clean Co(0001) surface, surface Co atom (bonded to 9 Co, and to Al of the adsorbate; 0.2 Å below the adsorbate-free surface's top heavy atom) beside intact adsorbed AlCl3, coverage 1.19 per nm² / r²SCAN+rVV10 (remark: at best metastable, as a reacted form is lower) / shortest Co-Co bond distance 2.30 Å / maximum bond distance r_max(Co–Co) 2.47 Å / d(Co–Al_ads) 2.28 Å